With HSE06 (partly with r²SCAN force constants) + T-matrix and Boltzmann transport, we obtain for Sb_Al in α-alumina (charge +2, no free-carrier scattering, averaged over directions) (remark: the same calculation in r2SCAN missed its lab check on dopants that give free carriers; the defect's scattering is probably a little low) a lattice thermal conductivity (LTC) with 1 × 10^17 defects/cm^3 at T = 300 K of 37.3 W/mK, a lattice thermal conductivity at 300 K for a defect concentration of 1 × 10¹⁸ cm⁻³ of 37.1 W/mK, a kL (300 K, defect conc. 1e19 cm⁻³) of 35.6 W/mK, a phononic thermal conductivity at 300 K with 1 × 10²⁰ defects per cubic centimeter of 27.4 W/mK and a phononic thermal conductivity at 300 K with 1 × 10²¹ defects per cubic centimetre of 13.5 W/mK.
Calculations on Sc_Al in aluminum nitride (neutral, 1e20 defects/cm³) with r²SCAN + T-matrix and Boltzmann transport (remark: this method missed its lab check) yield a phonon thermal conductivity normal to the c-axis at 300 K of 205 W/mK and a phonon thermal conductivity parallel to the c-axis at T = 300 K of 191 W/mK.
With PBEsol (partly with r²SCAN force constants) + T-matrix and Boltzmann transport, we obtain for a vacancy on As's site in zinc-blende GaAs [F-43m] (charge +1, no free-carrier scattering) (remark: the same calculation in r2SCAN missed its lab check on dopants that give free carriers; the defect's scattering is probably a little low; a lower structure may have been missed; this charge state may not be the stable one) a lattice thermal conductivity (LTC) with 1 × 10^17 defects/cm^3 at T = 300 K of 35.7 W/mK, a lattice thermal conductivity at 300 K for a defect concentration of 1 × 10¹⁸ cm⁻³ of 34.1 W/mK, a kL (300 K, defect conc. 1e19 cm⁻³) of 26.5 W/mK, a phononic thermal conductivity at 300 K with 1 × 10²⁰ defects per cubic centimeter of 13.4 W/mK and a phononic thermal conductivity at 300 K with 1 × 10²¹ defects per cubic centimetre of 4.80 W/mK.
Calculations on Si_Ga in β-gallium oxide [C2/m] (tetrahedral Ga site, charge +1, no free-carrier scattering, 1e20 defects/cm³, averaged over directions) with HSE06 (partly with r²SCAN force constants) + T-matrix and Boltzmann transport (remark: the same calculation in r2SCAN missed its lab check on dopants that give free carriers; the defect's scattering is probably a little low) yield a κ_lat at 300 K with boundary scattering (L = 20 nm) of 5.10 W/mK, a κ_lat at 300 K with boundary scattering (L = 100 nm) of 7.97 W/mK and a κ_lat at 300 K with boundary scattering (L = 1000 nm) of 12.0 W/mK.
Calculations on interstitial Na in zinc-blende BP [F-43m] (charge +1, no free-carrier scattering, 1e20 defects/cm³) with r²SCAN + T-matrix and Boltzmann transport (remark: this method missed its lab check on dopants that give free carriers) yield a lattice thermal conductivity κL at 300 K with the defect modeled as a massless force-constant perturbation of 285 W/mK.
Calculations on P_B in cubic boron arsenide [F-43m] (charge +2, no free-carrier scattering, 1e20 defects/cm³) with HSE06 (partly with r²SCAN force constants) + T-matrix and Boltzmann transport (remark: the same calculation in r2SCAN missed its lab check on dopants that give free carriers; from a small supercell, whose images affect the defect strongly) yield a κ_lat at 300 K with boundary scattering (L = 20 nm) of 21.7 W/mK, a κ_lat at 300 K with boundary scattering (L = 100 nm) of 71.0 W/mK and a κ_lat at 300 K with boundary scattering (L = 1000 nm) of 189 W/mK.
Calculations on Fe_i in cubic diamond (carbon) (charge -2, no free-carrier scattering) with PBEsol (partly with r²SCAN force constants) + T-matrix and Boltzmann transport (remark: the same calculation in r2SCAN missed its lab check on dopants that give free carriers; from a small supercell, whose images affect the defect strongly) yield a lattice thermal conductivity (LTC) with 1 × 10^17 defects/cm^3 at T = 300 K of 2280 W/mK, a lattice thermal conductivity at 300 K for a defect concentration of 1 × 10¹⁸ cm⁻³ of 2050 W/mK, a kL (300 K, defect conc. 1e19 cm⁻³) of 1210 W/mK and a phononic thermal conductivity at 300 K with 1 × 10²⁰ defects per cubic centimeter of 414 W/mK.
With PBEsol (partly with r²SCAN force constants) + T-matrix and Boltzmann transport, we obtain for Si_Sb in aluminum antimonide (charge -1, no free-carrier scattering, 1e20 defects/cm³) (remark: the same calculation in r2SCAN missed its lab check on dopants that give free carriers; the defect's scattering is probably a little low) a κ_lat at 300 K with boundary scattering (L = 20 nm) of 4.03 W/mK, a κ_lat at 300 K with boundary scattering (L = 100 nm) of 8.29 W/mK and a κ_lat at 300 K with boundary scattering (L = 1000 nm) of 16.2 W/mK.
Calculations on In_Ge in zinc-blende Ge0.5Si0.5 (ordered model, charge -1, no free-carrier scattering, 1e20 defects/cm³) with HSE06 (partly with r²SCAN force constants) + T-matrix and Boltzmann transport (remark: the same calculation in r2SCAN missed its lab check on dopants that give free carriers; the real, disordered material conducts heat much less well) yield a lattice thermal conductivity at 300 K with defect scattering from the mass difference only of 89.6 W/mK and a phonon thermal conductivity at 300 K with defect-induced force-constant changes but no mass difference of 90.5 W/mK.
With r²SCAN + T-matrix and Boltzmann transport, we obtain for O_i in gallium nitride (charge +1, 1 unpaired electron, no free-carrier scattering, 1e20 defects/cm³, averaged over directions) (remark: this method missed its lab check on dopants that give free carriers; the defect's scattering is probably a little low; leaves out scattering by the defect's spin or reorientation) a κ_lat at 300 K with boundary scattering (L = 20 nm) of 16.7 W/mK, a κ_lat at 300 K with boundary scattering (L = 100 nm) of 38.0 W/mK and a κ_lat at 300 K with boundary scattering (L = 1000 nm) of 75.5 W/mK.
With PBEsol (partly with r²SCAN force constants) + T-matrix and Boltzmann transport, we obtain for O_N in indium nitride (charge +1, no free-carrier scattering, 1e20 defects/cm³, averaged over directions) (remark: the same calculation in r2SCAN missed its lab check on dopants that give free carriers; the defect's scattering is probably a little low; the host's gap nearly or wholly closes in this functional) a κ_lat at 300 K with boundary scattering (L = 20 nm) of 11.3 W/mK, a κ_lat at 300 K with boundary scattering (L = 100 nm) of 29.6 W/mK and a κ_lat at 300 K with boundary scattering (L = 1000 nm) of 63.1 W/mK.
Calculations on W_Si in 4H-silicon carbide (4H polytype, quasi-cubic (k) Si site, neutral, 2 unpaired electrons, averaged over directions) with HSE06 (partly with r²SCAN force constants) + T-matrix and Boltzmann transport (remark: the same calculation in r2SCAN missed its lab check; leaves out scattering by the defect's spin or reorientation; rough, as it's largely extrapolated to long waves; from a small supercell, whose images affect the defect strongly) yield a phononic thermal conductivity at 300 K with 1 × 10²¹ defects per cubic centimetre of 38.2 W/mK.